First-principles data

At the HSE level, the (110) surface of RbTlS [C2/m] (8.4 Å film) shows a theoretical band gap of 1.80 eV.
At the GGA-PBEsol level, Hf3ZrO8 [Pm] shows a volume of 9.7 Å³/atom.
In the lab, WO3 (P21/c) shows a refractive index of 2.5 (single crystal, 298 K, mean of principal indices, modified Chaulnes method). According to HSE, WO₃ (tungsten trioxide) [R3̄c] has an onset of strong absorption (10 per μm) of 2.828 eV, a reflectance at 589 nm of 24.29 %, a refractive index at 589 nm of 2.944, an extinction coefficient at 589 nm of 0.003, a refractive index at 193 nm of 1.256 and an extinction coefficient at 193 nm of 2.121.
According to HSE, a (010)-oriented VMgO₃ surface [Cmcm] (10.1 Å slab) has a largest spin moment on one atom of 0.785 μB.
At the HSE level, a (010)-oriented TaYN₂ surface [Pnma] (6.4 Å slab) shows a work function of 3.31 eV.
At the r²SCAN level, a (110)-oriented CoFe₄Zr₅ surface [P4/mmm] (8.8 Å slab) (remark: doubtful) shows a spin polarisation near the Fermi level of -31.43 %.
According to GGA-PBEsol, TiHf₄C₂N₃ [Immm] has a volume of 11.4 Å³/atom.
According to GGA-PBEsol, a (100)-oriented CuPd₂Hf surface [I4/mmm] (9.8 Å slab) has a work function of 4.34 eV.
According to GGA-PBEsol, the (112̄0) surface of AlB₂ (aluminum diboride) [P6/mmm] (6.0 Å slab) has a density of states within about 0.2 eV of the Fermi level of 0.244 states/eV per atom.
According to GGA-PBEsol, Co5Pt6Cu [Cmmm] has a lattice constant a of 3.773 Å, a lattice constant b of 11.37 Å, a lattice constant c of 7.285 Å, a density of 16.25 g/cm³, a mean distance to the nearest neighbour of 2.594 Å and a shortest distance between two atoms of 2.560 Å.
According to GGA-PBEsol, a (001)-oriented Au₂CsF₇ surface [C2/c] (12.6 Å slab) has a surface energy of 0.07 J/m2.
At the LDA level, MnAl (manganese aluminum) [Pm3̄m] shows a theoretical band gap of 0.00 eV.